DFT results

crystal, case, theory, remark, "filled H KS level vs. CBM, -1 charge state [eV]"
interstitial H in amorphous Sn-Zn oxide (Sn:Zn = 1:1), mean over sites, hybrid DFT (HSE06), "a learned potential made the glass; probably too shallow; leaves out levels buried in the valence band, so may be too shallow", -1.83